DFT results

r2SCAN+rVV10 predicts that monoclinic Cd2Fr2STe2 [C2/m, #12] has an effective hole mass parallel to b of 0.40 mₑ, a hole mass 15° off the ab-plane normal of 1.9 mₑ and a hole effective mass mh* at 15° from [100] of 3.4 mₑ.
HSE06 hybrid DFT predicts that monoclinic Li3InBr6 (lithium indium bromide) [C2/c, #15] has a calculated lowest direct bandgap of 3.98 eV and a calculated band gap with SOC of 3.84 eV.
r2SCAN meta-GGA gives tetragonal B2Fe5Mn2Si [P4/mbm, #127] a 3d-projected local density of states at the Fermi level per eV per manganese atom of 0.15, a 3d-projected local density of states at the Fermi level per eV per iron atom of 0.53, a 3p-projected local density of states at the Fermi level per eV per silicon atom of 0.060 and a 2p-projected local density of states at the Fermi level per eV per boron atom of 0.043.
r2SCAN meta-GGA predicts that orthorhombic LaRh2Ge (lanthanum rhodium germanide) [Cmcm, #63] has a product of resistivity and electron mean free path along the least favourable axis of 32.7 ×10⁻¹⁶ Ω m².
r2SCAN meta-GGA gives LaYRh6B4 [Pmmm] an ε2 at 0.5 eV excluding the intraband (Drude) term of 40, an ε2 at 0.75 eV excluding the intraband (Drude) term of 34, an ε2 at 1 eV excluding the intraband (Drude) term of 26, an ε2 at 1.25 eV excluding the intraband (Drude) term of 28, an ε2 at 1.5 eV excluding the intraband (Drude) term of 26 and an ε2 at 2 eV excluding the intraband (Drude) term of 16.
r2SCAN+U gives trigonal LiInUCl6 (lithium indium uranium chloride) [P-31c, #163] a CBM effective mass of 23.00 mₑ.
r2SCAN meta-GGA predicts that Mn6GeSi [P4/mmm] has a d(log moment)/d(log volume) of 1.10 and a modulus of hydrostatic compression of 87.5 GPa.
r2SCAN meta-GGA gives orthorhombic intermetallic BaInSn2 [Pnma, #62] a calculated VBM–CBM gap of 0.00 eV.
r2SCAN+rVV10 shifted to the HSE06 gap gives monoclinic ClKPaTe2 [P21/m, #11] a calculated absorption onset energy minus bandgap of 0.10 eV, a direct optical absorption onset E_onset at 10 μm⁻¹ of 3.72 eV, an α_direct at λ = 589 nm of 0.00 per μm and a maximum theoretical PV efficiency for a 0.5-micrometer-thick absorber (direct absorption only) of 11.1 %.
r2SCAN+rVV10 predicts that monoclinic Br4I3Na8 [C2/m, #12] has an electron population outside the atomic regions per formula unit of 0.52.
r2SCAN+rVV10 predicts that monoclinic AuBrCl2K4 [P2/m, #10] has a mean atomic volume of 32.7 Å³/atom.
r2SCAN meta-GGA gives hexagonal HfTa2AlC2 (hafnium tantalum aluminum carbide) [P63/mmc, #194] a real part ε1 of the complex permittivity for 633 nm light of 3.3 and an optical dielectric constant (imaginary part, 633 nm) of 23.